With GGA-PBEsol, we obtain for V substituting for Ti in SrTiIr (P4/nmm) (1 in 8) an average DOS within approximately ±0.4 eV of the Fermi level of 0.932 states/eV per atom.

With HSE, we obtain for In3GaAl4Sb7As (Pm) a formation energy of -0.27 eV/atom.

With PET-MAD-S 1.6 (machine-learned potential), we obtain for PtPdSi2 (Pmc21) a formation energy of -0.61 eV/atom.

With GGA-PBEsol, we obtain for a tellurium dopant on an arsenic site (Te_As) (site 2 of 2) in Ga₇P₃As₄ (R3, #146) (1/8 substitution) (remark: doubtful) a substitution energy of 1.08 eV.

Calculations on an IrAlO₄(100) slab (Cmmm, #65) (9.3 Å thick film) with r²SCAN yield an average distance from each atom to its closest neighbor of 1.850 Å and a slab thickness d between the centres of the outermost atoms of 8.797 Å.

With PBEsol+DMFT, we obtain for neutral sulfur on the molybdenum site (S_Mo) in WMo₂SnS₈ (P6̄m2, #187) (48-atom supercell) a long-time d-shell moment in the paramagnet (maximum over sites) of 0.185 μB and a maximum instantaneous local moment of a d shell of 1.758 μB.

With HISS, we obtain for a calcium dopant on a barium site (Ca_Ba) in Ba₃Pt₄Sn₄ (I4̄2m, #121) (1/9 substitution) an average DOS within approximately ±0.4 eV of the Fermi level of 0.495 states/eV per atom.

Calculations on the (10-10) surface of Y2SnC (P63/mmc) (15.5 Å film) with vdW-DF3-opt1 (remark: doubtful: it includes the strain energy of another functional's geometry) yield a surface energy per unit area of 1.50 J m⁻².

With r²SCAN, we obtain for a rhenium dopant on a hafnium site (Re_Hf) in Hf₂S (P6₃/mmc, #194) (1/16 substitution) an average DOS within approximately ±0.4 eV of the Fermi level of 0.304 states/eV per atom.

With HSEsol, we obtain for the (110) surface of VInF3 (C2/m) (11.1 Å film) a theoretical band-gap energy of 0.00 eV.

Calculations on In substituting for Ag in AgCuSn (F-43m) (1 in 8) with DFT-LDA yield an average DOS within approximately ±0.4 eV of the Fermi level of 0.366 states/eV per atom.

With SevenNet-l3i5 (machine-learned potential), we obtain for a neutral titanium-site vacancy (V_Ti) (site 2 of 2) in Ti₃Ir₂NiInAl₂ (Amm2, #38) (vs. pure elements, 27 atoms/cell) a defect formation energy of 2.50 eV.

Calculations on P substituting for Te in Y2Se2Te (Immm) (1 in 7) with evGW0@r²SCAN yield a theoretical energy gap between occupied and unoccupied states of 1.399 eV.

With HSE06+D3, we obtain for a sheet of ordered In₀.₂₅Ga₀.₇₅Te₀.₅Se₀.₅ (Cm, #8) (1-layer) a theoretical Eg (direct) of 1.554 eV.

Calculations on a chlorine dopant on a bromine site (Cl_Br) (site 2 of 2) in Rb₂TaF₂Br₄ (C2/m, #12) (1/16 substitution) with r²SCAN yield a substitution energy of -0.41 eV.

Calculations on a Mn₈Si(110) slab (I4/mmm, #139) (20.8 Å thick film) with GGA-PBEsol (remark: doubtful) yield an average distance from each atom to its closest neighbor of 2.385 Å, a slab thickness d between the centres of the outermost atoms of 19.43 Å and a shortest interatomic distance d_min of 2.345 Å.

With PBEsol+U, we obtain for a neutral native titanium interstitial (Tiᵢ) in Ba₂TiSnO₆ (Fm3̄m, #225) (40-atom supercell) a M_tot per cell of 2 μB and a largest atomic spin magnetic moment of 1.032 μB.

Calculations on neutral aluminum on the gallium site (Al_Ga) (site 2 of 3) in Ga₃Al₃PSb₅ (Pmm2, #25) (24-atom supercell) with r²SCAN yield an average nearest-neighbor outward relaxation at the defect site of -0.001 Å and a maximum host-atom displacement Δr_max of 0.018 Å.

With r²SCAN, we obtain for a Fe₃B₄(010) slab (Immm, #71) (4.4 Å thick film) an average DOS within approximately ±0.2 eV of the Fermi level of 0.507 states/eV per atom, a spin polarization near the Fermi level of -61.98 % and a largest atomic spin magnetic moment of 2.136 μB.

Calculations on an iron dopant on a molybdenum site (Fe_Mo) in MoNi₂Si₃ (Pmc2₁, #26) (1/4 substitution) with r²SCAN yield a substitution energy of 1.05 eV.

Calculations on an IrSnSe(100) slab (P2₁/c, #14) (11.8 Å thick film) with optB86b-vdW yield an ionization energy of 4.41 eV.

Calculations on the (111) surface of Ni (Fm-3m) (6.0 Å film) with GGA-PBEsol yield an average distance from each atom to its closest neighbor of 2.425 Å, a slab thickness d between the centres of the outermost atoms of 3.942 Å and a shortest interatomic distance d_min of 2.425 Å.

With GGA-PBEsol, we obtain for a ruthenium dopant on an iron site (Ru_Fe) (site 1 of 2) in Fe₄Ir₇Ni (P3̄m1, #164) (6.25% Ru-doped) an average DOS within approximately ±0.4 eV of the Fermi level of 1.151 states/eV per atom, a spin polarization near the Fermi level of 6.64 % and a largest atomic spin magnetic moment of 2.353 μB.

With r²SCAN, we obtain for Sc₅PdGa₄ (P4/mmm, #123) an average volume per atom of 18.5 Å³ per atom.

Calculations on a HfCu₂In(110) slab (Fm3̄m, #225) (4.5 Å thick film) with r²SCAN yield a surface energy per unit area of 1.47 J m⁻².

With MACE-MPA-0 (machine-learned potential), we obtain for ZrInSb₂ (Amm2, #38) a lowest optical-branch frequency at the BZ center (negative for an imaginary mode) of 67.26 cm⁻¹.

Calculations on a sulfur dopant on a tellurium site (S_Te) (site 4 of 5) in Sn₃Ge₄Se₂Te₅ (Cm, #8) (6.67% S-doped) with HSE yield a unit cell dimension a of 7.791 Å, a cell parameter along the b axis of 4.219 Å, a lattice constant c of 24.40 Å, a ⟨d⟩ from the doped site to its 6 NNs of 3.009 Å and a volume change per atom of -0.665 %.

Calculations on a Pt₃Cu₂In(010) slab (Cmmm, #65) (18.1 Å thick film) with BEEF-vdW yield an average DOS within approximately ±0.2 eV of the Fermi level of 0.384 states/eV per atom.

With HSE, we obtain for neutral antimony on the copper site (Sb_Cu) in Cs₅CuSb₂ (R3̄m, #166) (32-atom supercell) an average nearest-neighbor outward relaxation at the defect site of -0.025 Å and a maximum host-atom displacement Δr_max of 0.786 Å.

Calculations on the (110) surface of Sr2MgZn (P4/mmm) (11.0 Å film) with r²SCAN (remark: doubtful) yield an average DOS within approximately ±0.2 eV of the Fermi level of 0.938 states/eV per atom.

Calculations on a silicon dopant on a nitrogen site (Si_N) (site 3 of 6) in ordered Sc₀.₅Al₀.₅N (Pm, #6) (1/12 substitution) with r²SCAN yield a unit cell dimension a of 5.295 Å, a cell parameter along the b axis of 3.183 Å, a lattice constant c of 7.664 Å, a ⟨d⟩ from the doped site to its 6 NNs of 2.392 Å and a volume change per atom of 9.242 %.

With HSE, we obtain for a (11-20) film of BaPdP (~8 Å thick, indexed on the ordered crystal's axes, outermost Ba replaced by La) an E_vac − EF of 3.87 eV.